We ran HSE06 on monoclinic Ag2Au2BaSe8Sn2Sr (P2, No. 3) and found that its mean distance from Ba to its 8 nearest neighbours is 3.522 Å and its mean distance from Sr to its 8 nearest neighbours is 3.425 Å.
When orthorhombic Ba3O8Sr (Fmmm, No. 69) is calculated with HSE06, the mean distance from Ba to its 8 nearest neighbours is 2.718 Å.